{"formula": "CuIn2PSe2", "sg": "#119", "xc": "DFT (r2SCAN)", "optical dielectric constant calculated with r2SCAN": 11.96}
{"formula": "Ba2CdSe3", "sg": "#62", "xc": "DFT (r2SCAN)", "optical dielectric constant calculated with r2SCAN": 5.61}